Simulation summary

MgI2 in P3m1, no. 156, Se substitutional on I (site 3 of 6), 1/24 substitution | SCAN+rVV10 (remark: doubtful: it includes the strain energy of another functional's geometry) | substitutional energy 1.83 eV
YbOBr in P4/nmm, I substituting for Br, 1 in 8 | rVV10 | substitutional energy 0.48 eV
MgCd3S3Te in Cm, Bi substituting for Te (next to 3 Cd and 1 Mg), 1 in 4 | MACE-MPA-0 (machine-learned potential) | substitutional energy 1.56 eV
SrPd4Si in Pmma, no. 51, Ba substitutional on Sr, 1/4 substitution | PBEsol+SOC | substitutional energy 0.33 eV
AuAl in Cmcm, no. 63, In substitutional on Al, 1/12 substitution | TM (remark: doubtful: it includes the strain energy of another functional's geometry) | substitutional energy 0.40 eV
Rb3NaW2O8 in P-3m1, no. 164, S substitutional on O (2-fold site), 1/24 substitution | DFT-r2SCAN | substitutional energy 2.34 eV
CaAu2Al in P63/mmc, Hf substituting for Ca, 1 in 8 | SCAN (remark: doubtful: it includes the strain energy of another functional's geometry) | substitutional energy 0.77 eV
AlB2-type NbB2 in P6/mmm, no. 191, Ba substitutional on Nb, 1/8 substitution | DFT-HSE06 (remark: doubtful: it includes the strain energy of another functional's geometry) | substitutional energy 7.94 eV
BaY2O4 in Cmcm, no. 63, La substitutional on Ba, 1/4 substitution | WC (remark: doubtful: it includes the strain energy of another functional's geometry) | substitutional energy -0.39 eV
CuHgF5 in P-1, no. 2, Br substitutional on F (next to 2 Cu), 1/20 substitution | DFT-HSE06 (remark: doubtful: it includes the strain energy of another functional's geometry) | substitutional energy 2.16 eV
Si4CGe3 in P-4m2, As substituting for Ge (site 1 of 2), 1 in 12 | MACE-MPA-0 (machine-learned potential) | substitutional energy -0.24 eV
bixbyite Y2O3, Pd substitutional on Y (site 1 of 2), 1/16 substitution | MACE-MPA-0 (machine-learned potential) (remark: doubtful) | substitutional energy 8.81 eV